When a silicon interstitial in α-quartz SiO2 (total spin moment of 0 μB in the +4 charge state and 1 μB in the +3 charge state, with a metastable structure in the +3 charge state) is calculated with DD-r2SCAN (remark: one charge is never the lowest (negative U); an unsure charge correction; one vibration describes it poorly; such values missed their lab check), the Huang–Rhys S of the final charge state +4 after a vertical transition at the geometry of charge state +3 is 90, the effective phonon energy ħΩ in charge state +4, along the +4/+3 configuration coordinate is 40 meV, the effective phonon energy ħΩ in charge state +3, along the +4/+3 configuration coordinate is 22 meV and the emission FWHM at 0 K for hole capture in charge state +3 is 0.62 eV.

We ran B2GP-PLYP-D3(BJ)//ωB97X-D3(BJ) on the reaction CH2BrI(g) + e⁻ → CH2I⁺(g) + Br(g) + 2e⁻ (remark: this method's mean absolute error is over its lab check's limit) and found that its thermochemical threshold at 0 K is 10.99 eV.

We ran B3LYP-D4/C-PCM on the second intermediate in the aqueous cleavage of the Si-Si bond of SiH2(OH)-Si(SiH3)2GeH3 (a cluster model of SiGe) by F⁻ (3 further explicit waters, etchant at 1 mol/L, associative path; at this point: with the bond broken and a new group on the center) and found that its Si–Si distance to the leaving group is 4.463 Å, its interatomic distance between Si and F in the new bond is 1.631 Å and its ∠(new bond, bond to LG) is 138 °.

We ran HSE06 on r2SCAN geometries on an In atom (neighbours O at 2.09, 2.10, 2.14, 2.23, 2.26 and 2.51 Å; nearest metal Ga at 2.99 Å; 2.77 Å from the defect) at interstitial H (charge +1; as a hydroxyl; nearest metals Ga at 2.3 Å, Zn at 2.5 Å, Zn at 2.7 Å, In at 2.8 Å and In at 3.5 Å) in a-InGaZnO4 (cooling rate 270 K/ps) (remark: such values missed their lab check, which had only other elements; a learned potential made the glass; includes a lasting rearrangement of the glass) and found that its ¹¹⁵In nuclear quadrupole coupling constant (C_Q) is 300 MHz and its electric-field-gradient (EFG) asymmetry η is 0.24.

We ran LAK + Boltzmann transport with a constant mean free path on Nb3 Ni2 Si1 (No. 227) (after r2SCAN structural relaxation) (remark: the same calculation in r2SCAN missed its lab check; may not be converged) and found that its apparent carrier conc. n_Hall at 295 K (from magnitude of avg. RH) is 0.980 ×10²² cm⁻³ and its Hall mobility per nanometre of carrier mean free path (T = 295 K) is 2.22 cm² V⁻¹ s⁻¹.

We ran transition-state theory on rev-vdW-DF2 with r2SCAN+rVV10's prefactor on an adsorbed Au monomer on Si(100)-(2×1) with one Cl at each end of every surface dimer (remark: the same calculation in r2SCAN+rVV10 missed its lab check on barriers; it lies within the top layers, so is no ordinary adatom) and found that its Γ_hop per path in the second easiest direction at 25 °C is 0.0012 s⁻¹, its Γ_hop per path in the second easiest direction at 100 °C is 0.95 s⁻¹, its Γ_hop per path in the second easiest direction at 250 °C is 2000 s⁻¹ and its Γ_hop per path in the second easiest direction at 400 °C is 140000 s⁻¹.

When a 3-layer stack of BN in Ab Ba Ab stacking (anion positions in capital letters, lowest atomic plane first) is calculated with LDA (remark: not checked against measurements), the lattice parameter fixed to that of the isolated monolayer is 2.489 Å, the ΔV (top vacuum − bottom vacuum) is 0.0 mV and the out-of-plane dipole moment per unit area P_2D (positive upward) is 0.000 pC/m.

When the reaction Ru(cyclo[C(CH(CH3)2)CHCHC(CH2)CHCH])(chd)* → Ru(chd)* + cyclo[C(CH(CH3)2)CHCHC(CH2)CHCH]* on Ru(0001) (chd: 1,3-cyclohexadiene) is calculated with RPBE//rev-vdW-DF2 (remark: this method puts whole depositions too far uphill), the energy of reaction with all species adsorbed separately is -1.02 eV.